First-principles data

- K$_3$Na$_6$As$_2$P (space group Immm), ε$_{biax}$ = -1.5% in the (010) plane: GGA-PBEsol minimum optical phonon frequency ω$_{min}$ at the Γ point (imaginary modes negative) 57.00 cm-1
- Ga$_7$P$_3$As$_3$Sb (space group R3m), +2.4% strain applied along the [0001] axis: MACE-MPA-0 (machine-learned potential) minimum optical phonon frequency ω$_{min}$ at the Γ point (imaginary modes negative) 32.17 cm-1
- Pt5In (space group P-62m), -0.8% biaxial strain in the (0001) plane: GGA-PBEsol minimum optical phonon frequency ω$_{min}$ at the Γ point (imaginary modes negative) 57.85 cm-1
- Ba3Lu4O9 (space group R32), +5.4% shear strain between [11-20] and [1-100]: r²SCAN minimum optical phonon frequency ω$_{min}$ at the Γ point (imaginary modes negative) 24.02 cm-1, average high-frequency dielectric constant 4.030, mean long-wavelength refractive index 2.008
- Pb$_2$BiNbO$_6$ (space group P4/mmm): GGA-PBEsol minimum optical phonon frequency ω$_{min}$ at the Γ point (imaginary modes negative) -217.2 cm-1
- SrCaPBr (space group R3m): GGA-PBEsol minimum optical phonon frequency ω$_{min}$ at the Γ point (imaginary modes negative) 73.55 cm-1, average high-frequency dielectric constant 5.802, mean phonon thermal conductivity κ$_{ph}$ at a temperature of 300 K 1.713 W/m-K, phonon thermal conductivity perpendicular to the c-axis at 300 K 1.973 W/m-K, c-axis lattice thermal conductivity at 300 K 1.193 W/m-K, directionally averaged lattice thermal conductivity at 300 K without isotope scattering 1.723 W/m-K
- Ta$_2$Si (space group I4/mcm), +2.4% strain applied along the [100] axis: HISS minimum optical phonon frequency ω$_{min}$ at the Γ point (imaginary modes negative) 120.5 cm-1
- BaCo$_2$Sn$_2$ (space group I4/mmm): r²SCAN minimum optical phonon frequency ω$_{min}$ at the Γ point (imaginary modes negative) 77.31 cm-1
- IrOI$_2$ (space group Immm): r2SCAN+D3(BJ) minimum optical phonon frequency ω$_{min}$ at the Γ point (imaginary modes negative) 57.59 cm-1
- NbRuSi (space group P4/nmm): MACE-MPA-0 (machine-learned potential) minimum optical phonon frequency ω$_{min}$ at the Γ point (imaginary modes negative) 133.3 cm-1
- Ge$_3$Sn$_6$C (space group R3m), 6 GPa: PET-OMAD-S (machine-learned potential) minimum optical phonon frequency ω$_{min}$ at the Γ point (imaginary modes negative) 12.60 cm-1
- PtTe (space group R-3m), -1.6% biaxial strain in the (0001) plane: optB88-vdW minimum optical phonon frequency ω$_{min}$ at the Γ point (imaginary modes negative) 86.02 cm-1
- H$_3$SBr (space group R3m), +3% strain applied along the [1$\bar{1}$00] axis: rVV10 minimum optical phonon frequency ω$_{min}$ at the Γ point (imaginary modes negative) 112.1 cm-1
- PbGe$_8$Si$_3$ (space group P3m1): optB88-vdW minimum optical phonon frequency ω$_{min}$ at the Γ point (imaginary modes negative) 31.64 cm-1
- Hg$_4$CdSeTe$_4$ (space group R3m), +2.4% shear, axes [11$\bar{2}$0] and [0001]: r²SCAN minimum optical phonon frequency ω$_{min}$ at the Γ point (imaginary modes negative) 14.85 cm-1
- ZnCdSe$_2$ (space group P4/mmm): GGA-PBEsol minimum optical phonon frequency ω$_{min}$ at the Γ point (imaginary modes negative) -41.74 cm-1
- Sc2HfP2 (space group Immm): GGA-PBEsol minimum optical phonon frequency ω$_{min}$ at the Γ point (imaginary modes negative) 61.02 cm-1
- CdZn$_3$Se$_3$Te (space group Cm), -1.5% strain applied along the [001] axis: MACE-MPA-0 (machine-learned potential) minimum optical phonon frequency ω$_{min}$ at the Γ point (imaginary modes negative) 29.69 cm-1
- Zr$_2$N$_2$O (space group I4/mmm): GGA-PBEsol minimum optical phonon frequency ω$_{min}$ at the Γ point (imaginary modes negative) 163.1 cm-1, average high-frequency dielectric constant 5.914, mean long-wavelength refractive index 2.432
- Pd$_7$Sb (space group Fm$\bar{3}$m): HSEsol minimum optical phonon frequency ω$_{min}$ at the Γ point (imaginary modes negative) 20.44 cm-1
- α-NO$_2$: DFT-LDA minimum optical phonon frequency ω$_{min}$ at the Γ point (imaginary modes negative) 68.89 cm-1
- Ga3BN2P2 (space group P3m1): MACE-MPA-0 (machine-learned potential) minimum optical phonon frequency ω$_{min}$ at the Γ point (imaginary modes negative) 60.04 cm-1
- beta-HgS, biaxially strained by +3% in the (001) plane, cell otherwise fixed: GGA-PBEsol minimum optical phonon frequency ω$_{min}$ at the Γ point (imaginary modes negative) 139.4 cm-1
- Sr$_4$SnSe$_5$ (space group R$\bar{3}$m): PET-MAD-S 1.6 (machine-learned potential) minimum optical phonon frequency ω$_{min}$ at the Γ point (imaginary modes negative) 27.99 cm-1
- CsRbLi$_2$SnSe$_4$ (space group P2): PET-OMAD-S+D3(BJ) (machine-learned potential) minimum optical phonon frequency ω$_{min}$ at the Γ point (imaginary modes negative) 45.37 cm-1
- K$_2$CdBr$_2$Cl$_2$ (space group C2/m): HSE minimum optical phonon frequency ω$_{min}$ at the Γ point (imaginary modes negative) 46.09 cm-1
- LiCa2AgF6 (space group R3): PET-MAD-S 1.6 (machine-learned potential) minimum optical phonon frequency ω$_{min}$ at the Γ point (imaginary modes negative) 65.04 cm-1
- WC-type RuB, ε$_{biax}$ = -2% in the (10$\bar{1}$0) plane: r²SCAN minimum optical phonon frequency ω$_{min}$ at the Γ point (imaginary modes negative) 572.8 cm-1
- Rb$_2$CdF$_2$I$_2$ (space group I4/mmm), ε$_{biax}$ = -1% in the (001) plane: SOGGA minimum optical phonon frequency ω$_{min}$ at the Γ point (imaginary modes negative) 36.94 cm-1, average high-frequency dielectric constant 3.479, mean long-wavelength refractive index 1.865, birefringence Δn (n$_e$ − n$_o$) 0.150
- Ta$_2$CuAl$_3$ (space group R$\bar{3}$m): EAM (force field) (remark: doubtful: it relaxed to a cell whose proportions differ from the given one's by over 8%) minimum optical phonon frequency ω$_{min}$ at the Γ point (imaginary modes negative) -45.78 cm-1
- In$_6$PAs$_5$ (space group P$\bar{4}$m2): r²SCAN minimum optical phonon frequency ω$_{min}$ at the Γ point (imaginary modes negative) 40.44 cm-1, mean phonon thermal conductivity κ$_{ph}$ at a temperature of 300 K 22.49 W/m-K, phonon thermal conductivity perpendicular to the c-axis at 300 K 24.39 W/m-K, directionally averaged lattice thermal conductivity at 300 K without isotope scattering 22.53 W/m-K
- TlSiS3 (space group P-31m), +0.5% biaxial strain in the (0001) plane: r2SCAN+D3(BJ) minimum optical phonon frequency ω$_{min}$ at the Γ point (imaginary modes negative) 28.66 cm-1